Simulation summary

## RbSnF3 in P21/c
r²SCAN results
Sn–F nearest-neighbor distance: 2.02 angstrom
Rb–F nearest-neighbor distance: 2.75 angstrom